Simulation summary

## GdZrSb in I4/mmm, at 4 GPa
DFT-PBEsol results
net spin moment: 2.49 μB per atom

## SnVMoS₆ in P3m1, at a pressure of 1 GPa
DFT-HSE06 results
net spin moment: 0.11 μB per atom